Calculated properties

α-cristobalite SiO2(101) with 4.9 single silanols per nm², band of the Si-O stretch of O bonded to Hf and Si (mixed with the Hf-O stretch of O bonded to Hf and Si; one mode per cell) at the reacting site before the step O-HfBr3* + NH3 → O-HfBr2(NH2)* + HBr (earlier: HfBr4 binds at O-H and loses Br as HBr), 1.6 nm² cell; PBEsol; d_avg of the bonds involved in the stretching mode 1.630 Å